DFT results

With PET-OMAD-S (machine-learned potential), we obtain for TlTiPSe5 in C2/m, #12 a formation energy from the elements of -0.54 eV/atom. Calculations on a (100)-oriented Ga2Te5 surface in I4/m, #87 (7.9 Å film) with LDA yield an ionization potential (IP) of 5.57 eV. Calculations on a 2D slab of SbBr3 in C2/m, #12 (1 layer) with optB88-vdW yield an ionization potential (IP) of 6.85 eV. With GGA-PBE, we obtain for Cu8O2SeS in F-43m a cell volume per atom of 17.4 Å³/atom.